First-principles data

tetragonal Sr$_{2}$Au (No. 139) | DFT-HSE06 | bulk elastic modulus: 22 GPa
tetragonal SrNiGe$_{3}$ (No. 107) | PET-OMat-S (machine-learned potential) | bulk elastic modulus: 73 GPa